Compound	Space group	Case	Theory	Remark	net spin magnetic moment per cell [Bohr magnetons]	Maximum spin magnetic moment on a single atom [Bohr magnetons]
cubic spinel trigermanium tetranitride	-	substitutional aluminum impurity at the germanium site (AlGe) (4-fold site), 1 out of 12	DFT (PBEsol)	doubtful: the moment doesn't fit the electron count, so bands are partly filled on this k-mesh	0.811	0.032
Hf2ZrTiO8	Pm	Ta substituting for Hf (site 1 of 2), 1 in 4	DFT (PBEsol)	-	1	0.436
Al2YLaO6	R32	neutral aluminum monovacancy (VAl), simulation box of 40 atoms	r2SCAN meta-GGA	-	3	0.534
2H-aluminium nitride	-	substitutional lead impurity at the aluminum site (PbAl), 6.25% Pb doping, +1% biaxial strain in the (0001) plane	PBE+rVV10L	-	0.973	0.159